Calculations on trigonal F₆HfKTl [P312, No. 149] with DFT-PBEsol yield a formation energy of -3.13 eV atom⁻¹.

With DFT-r2SCAN, we obtain for rhombohedral As₂Ga₄PSb [R3m, No. 160] a formation energy of -0.37 eV atom⁻¹.